compound & case & theory & remark & result \\
\hline
gallium zinc oxide (amorphous, 2 Ga per 1 Zn) & Ga atom (bonded to 4 O; 2.96 Å from the defect) at interstitial H (charge -1; as a hydroxyl; nearest metals Ga at 2.5 Å, Zn at 2.6 Å, Ga at 2.7 Å, Zn at 2.7 Å and Zn at 2.9 Å) & r2SCAN & such values missed their lab check; a learned potential made the glass; metals trap two of the electrons; includes a lasting rearrangement of the glass & gallium-71 quadrupolar coupling C_Q 20.9 MHz; asymmetry parameter of the nuclear quadrupole interaction 0.57 \\
glassy Ga$_{2}$O$_{3}$ & Ga atom (bonded to 5 O at 1.86 to 2.01 Å), defect-free quenched configuration #5 & HSE06 on r2SCAN geometries & such values missed their lab check; a learned potential made the glass & gallium-71 quadrupolar coupling C_Q 18.1 MHz \\
amorphous In-Ga oxide (In:Ga = 1:5) & Ga atom (bonded to 4 O; 3.30 Å from the defect) at interstitial H (charge -1; as H on metal; nearest metals Ga at 1.6 Å, Ga at 2.3 Å, Ga at 2.4 Å, Ga at 2.9 Å and In at 3.2 Å) & HSE06 on r2SCAN geometries & such values missed their lab check; a learned potential made the glass; usually not the lowest form at this charge & gallium-71 quadrupolar coupling C_Q 15.7 MHz \\
gallium zinc oxide (amorphous, 5 Ga per 1 Zn) & Ga atom (bonded to 4 O; 3.38 Å from the defect) at an O vacancy holding two H (charge +2; as one H on metal and a hydroxyl; the missing O was bonded to 2 Ga and 1 Zn; nearest metals Ga at 1.8 Å, Ga at 2.1 Å, Zn at 2.5 Å, Ga at 2.9 Å and Ga at 3.1 Å) & LAK on r2SCAN geometries & such values missed their lab check; a learned potential made the glass; the sign means little, as η is near 1 & gallium-71 quadrupolar coupling C_Q -29.9 MHz \\
amorphous InGaZnO_x (In/Ga/Zn molar ratio 1/4/1) & Ga atom (bonded to 4 O at 1.83 to 1.89 Å) (the higher in coupling of 2 such), defect-free quenched configuration #4 & r2SCAN & such values missed their lab check; a learned potential made the glass & gallium-71 quadrupolar coupling C_Q 15.9 MHz; asymmetry parameter of the nuclear quadrupole interaction 0.70 \\
indium gallium oxide (amorphous, 1 In per 2 Ga) & Ga atom (bonded to 5 O; 3.90 Å from the defect) at an O vacancy holding one H (charge -1; as H on metal; the missing O was bonded to 3 Ga; nearest metals Ga at 1.6 Å, In at 2.2 Å, Ga at 2.3 Å, Ga at 2.9 Å and Ga at 3.4 Å) & LAK on r2SCAN geometries & such values missed their lab check; a learned potential made the glass; metals trap two of the electrons, and in HSE06 such forms are almost never as stable as charge +1 & gallium-71 quadrupolar coupling C_Q 13.7 MHz \\